{"formula": "AuSn2In", "sg": "I-4m2", "xc": "HSE06", "volume per atom [Å3/atom]": 24}
{"formula": "NaInSiO4", "sg": "I-4", "xc": "LDA", "calculated direct gap Eg,dir [eV]": 3.060}
{"formula": "LiSrZnF6", "sg": "P312", "case": "(0001) biaxial strain, ε = -0.75%", "xc": "HSE06", "electronic DOS in a window of about ±0.2 eV centered on the Fermi energy [states/eV per atom]": 0.903, "E(ε) − E(0) [meV/atom]": 0.378, "average in-plane stress (tensile positive) [GPa]": -0.637}
{"formula": "CuAl2-type In2Cu", "case": "[001]–[100] shear strain: +3%", "xc": "HISS", "remark": "without LO-TO splitting", "maximum zone-center phonon frequency (no LO-TO splitting) [cm-1]": 174}
{"formula": "HfZrGa", "sg": "P6_3/mmc", "xc": "PET-OMat-S (machine-learned potential)", "volume per atom [Å3/atom]": 20}
{"formula": "Na2LaBiSe3S", "sg": "Pm", "xc": "r2SCAN", "one-third of the trace of the high-frequency dielectric tensor": 6.621, "long-wavelength index of refraction (isotropic average)": 2.573}
{"formula": "Ac2SH4", "sg": "R-3m", "xc": "r2SCAN", "ΔHf [eV atom⁻¹]": -1.2}
{"formula": "Sn3HfO8", "sg": "P-4m2", "case": "P = 2.5 GPa", "xc": "HSE06", "remark": "without LO-TO splitting", "maximum zone-center phonon frequency (no LO-TO splitting) [cm-1]": 781}